We ran RPBE//rev-vdW-DF2 on the reaction H2O* → OH* + H* on Mo(321) precovered with 2.4 (Cp) per nm² (1.67 nm² cell) (remark: the layer has a lower arrangement that the search missed; the clean surface's cell may differ in width) and found that its energy of the transition state less that on the clean surface, both relative to the gas is 0.34 eV.

When the reaction RuCl4* → RuCl3* + Cl* on Ru(0001) precovered with 5.9 Cl per nm² (1.02 nm² cell) is calculated with optB88-vdW//rev-vdW-DF2 (remark: the same calculation in rev-vdW-DF2 missed its lab check on clean surfaces' barriers; the barrier may be too high, as the path starts above the reactants' lowest state; only an estimate, as no saddle converged), the energy of the transition state less that on the clean surface, both relative to the gas is 3.37 eV.

When the reaction CH3OH* → CH3* + OH* on Rh(211) precovered with 1.7 hfac per nm² (1.78 nm² cell, hfac: hexafluoroacetylacetonate) is calculated with r²SCAN+rVV10//rev-vdW-DF2 (remark: the same calculation in rev-vdW-DF2 missed its lab check on clean surfaces' barriers; the layer has a lower arrangement that the search missed; the search may have missed a lower arrangement of the layer; the slab's lower magnetic state isn't used; the clean surface's cell may differ in width), the energy of the transition state less that on the clean surface, both relative to the gas is -0.31 eV.

When the dissociation of adsorbed CH₃CH₂OH into adsorbed CH₃CH₂O and H on Ir(111) with 1.9 preadsorbed Cp ligands per nm² (1.61 nm² of surface per periodic cell) is calculated with r²SCAN+rVV10//rev-vdW-DF2 (remark: the same calculation in rev-vdW-DF2 missed its lab check on clean surfaces' barriers; the layer has a lower arrangement that the search missed; it binds differently on the clean surface; the clean surface's cell may differ in width), the energy of the transition state less that on the clean surface, both relative to the gas is 0.06 eV.